Computed values

* Zr$_3$Pt$_2$In$_3$ [P$\bar{6}$2m, #189]: r²SCAN 400–700 nm absorption cross section per volume of a sphere in water in the small-particle limit 14 μm²/μm³, 700–1350 nm absorption cross section per volume of a sphere in water in the small-particle limit 3.6 μm²/μm³